Computed values

AgIn2 (I4/mmm), pressurized to 0.5 GPa; WC; near-Fermi-level density of states (DOS, window half-width ≈ 0.2 eV): 0.433 states/eV per atom; avg. Fermi velocity v_F: 11.50 10⁵ m/s
EuMg2Bi2 (P-3m1), biaxial ε_∥ = +2.4%, (0001) plane; LDA; near-Fermi-level density of states (DOS, window half-width ≈ 0.2 eV): 0.828 states/eV per atom; near-E_F spin polarization: 96.34 %; largest local magnetic moment (spin contribution): 6.822 μB